When Cs2 N2 S1 (C2/c) is calculated with r2SCAN with spin–orbit coupling, the valence spin splitting is 0.00 meV, the valence spin splitting coefficient α is 0.00 eV Å, the conduction spin splitting is 0.00 meV and the conduction spin splitting coefficient α is 0.00 eV Å.